First-principles data

Formula; Symmetry; Method; Energy difference ΔE with respect to the C2 phase [meV/atom]
silica; I41/amd; BKS (force field); -310.7